crystal, symmetry, system, theory, remark, electron band mass [m_e]
Sr2Ca2SiGe, Imma, "+3% biaxial strain in the (001) plane, other dimensions held", DFT-r2SCAN, -, 0.34
tetragonal GdAgOS, P4/nmm, at the lattice parameters of GdAgOSe, PBEsol+U+SOC, -, 0.23
triclinic C4H4Cl2, P-1, 4.5 GPa, TASK, -, 0.86
triclinic C6H12N2PdS4, P-1, -, EV93, doubtful, 6.65
rhombohedral Pb3SeO6, R-3, -, WC, -, 0.44
rhombohedral cadmium zirconate, R-3, -, DFT-r2SCAN, -, 0.54
tetragonal SrLiTeF, P4/nmm, -, DFT-r2SCAN, doubtful, 0.39
hexagonal ordered GaSe0.75S0.25, P63mc, "+2.4% strain along the [1-100] axis, no transverse cell relaxation", DFT-r2SCAN, -, 0.17